Simulation summary

- clean Mo(110) surface, one impact of a neutral 25 eV H atom, normal incidence, impact parameter 0.87 Å to a topmost Mo and 0.84 Å to a second Mo 2.1 Å below the top, T = 0 K: r2SCAN molecular dynamics (remark: the slab is thin for this impact; one trajectory, not a mean; leaves out the loss to the electrons, which may be larger) kinetic energy of the retained atoms at the end of the 57 fs run 24.82 eV, final potential energy gain after 57 fs -0.17 eV, energy transferred to the surrounding solid, modelled by damping, over the full 57 fs trajectory 0.07 eV
- structurally reorganized variant of NH2- and NH-bearing amorphous Si3N4, one impact of a neutral 25 eV O atom, impacting along the normal, with in-plane distances of 1.12 Å from N (4.2 Å below the surface top) and 0.41 Å from Si (5.2 Å below the surface top), at 0 K: r2SCAN molecular dynamics (remark: one trajectory, not a mean; a learned potential made the glass) kinetic energy of the retained atoms at the end of the 273 fs run 6.03 eV, final potential energy gain after 273 fs 5.74 eV, energy transferred to the surrounding solid, modelled by damping, over the full 273 fs trajectory 13.49 eV
- bare Ru(0001), one impact of a neutral 5 eV H atom, incident along the normal, on a line that passes 0.77 Å from Ru at the top and 1.30 Å from Ru 2.0 Å below the top, slab at 0 K: r2SCAN molecular dynamics (remark: the error in the total energy is over a tenth of the energy lost; one trajectory, not a mean; leaves out the loss to the electrons, which may be larger) kinetic energy of the retained atoms at the end of the 93 fs run 0.06 eV, final potential energy gain after 93 fs 0.06 eV, energy transferred to the surrounding solid, modelled by damping, over the full 93 fs trajectory 0.00 eV
- Si(100)-(2×1):Br with one Br per dimer Si atom, one impact of a neutral 25 eV Kr atom, impinging normally, impact parameters 0.93 Å (Br, 2.1 Å above the top) and 0.70 Å (Si, at the top), slab 0 K: r2SCAN molecular dynamics (remark: one trajectory, not a mean) kinetic energy of the retained atoms at the end of the 680 fs run 6.11 eV, final potential energy gain after 680 fs 8.30 eV, energy transferred to the surrounding solid, modelled by damping, over the full 680 fs trajectory 8.95 eV
- F/W(110) with 14.2 F per nm² added to the bare surface, one impact of a neutral 25 eV Ar atom, normal incidence (polar angle 0°), impact parameter 0.1 Å to the highest atom (F), 0.08 Å to F 1.6 Å above the top and 1.37 Å to W at the top, slab temperature 0 K: r2SCAN molecular dynamics (remark: one trajectory, not a mean) kinetic energy of the retained atoms at the end of the 371 fs run 5.32 eV, final potential energy gain after 371 fs 8.32 eV, energy transferred to the surrounding solid, modelled by damping, over the full 371 fs trajectory 9.93 eV